r2SCAN+rVV10 run on isolated slab with 6 metal-atom layers built from bulk ferroelectric Pca21 HfO2 in the (001) orientation, polar axis c, 1×2 cell, with 2 × (OH⁻ added on the positive face and H⁺ added on the negative face), doped with 1 Ce for Hf per 52 Å² cell, dopants in the outermost cation layer at the polarization's negative face (remark: this method missed its lab check; includes a lasting rearrangement of the host with the dopants in the middle) finished: segregation energy from the film's middle (negative if favorable) = -1.075 eV per Ce